{"formula": "VSn₃S₇Se", "sg": "P3m1, No. 156", "case": "(0001) plane strained biaxially by +2%", "xc": "rev-vdW-DF2", "atomic volume [Å^3/atom]": 22.6}
{"formula": "Na₄MoWO₈", "sg": "F4̄3m, No. 216", "xc": "r2SCAN", "atomic volume [Å^3/atom]": 13.3}
{"formula": "Cs4AgInH8", "sg": "Cmmm", "xc": "PET-OMAD-S (machine-learned potential)", "G_VRH [GPa]": 5.83, "E_VRH [GPa]": 14.92, "VRH Poisson's ratio": 0.280, "isotropic aggregate V_P [km s⁻¹]": 2.269, "v_t (polycrystal) [km s⁻¹]": 1.255, "Debye temperature from elastic constants [K]": 143.5}
{"formula": "In₃Ga₂Sb₅", "sg": "R3m, No. 160", "case": "(0001) plane strained biaxially by +1.5%", "xc": "PBEsol", "unit-cell edge length a [Å]": 4.564, "unit cell dimension c [Å]": 54.71, "D_calc [g/cc]": 5.515, "⟨d_NN⟩ [Å]": 2.735, "smallest first-neighbour distance of indium [Å]": 2.808, "maximum distance from In to its first-shell neighbors [Å]": 2.825}